We ran PBEsol on a neutral oxygen monovacancy (V_O) (site 1 of 3) in alumina [R3m, no. 160] (supercell size: 35 atoms, chemical potential limit: O-rich) and found that its energy of formation is 5.7 eV. When a neutral lithium interstitial (Li_i) in ordered Mg0.5Zn0.5O [Cm, no. 8] (36 atoms per supercell, pure elements as reference) is calculated with MACE-MPA-0 (machine-learned potential), the energy of formation is 0.2 eV. We ran MACE-MPA-0 (machine-learned potential) on a neutral aluminum monovacancy (V_Al) (site 2 of 3) in ordered Ga0.4Al0.6Sb [Cm, no. 8] (30 atoms per supercell, pure elements as reference) and found that its energy of formation is 1.5 eV. We ran PBE+D2 on a neutral H interstitial in Ge7Si5 [P1] (24-atom cell, Si-rich) (remark: doubtful: it includes the strain energy of another functional's geometry) and found that its energy of formation is 1.2 eV.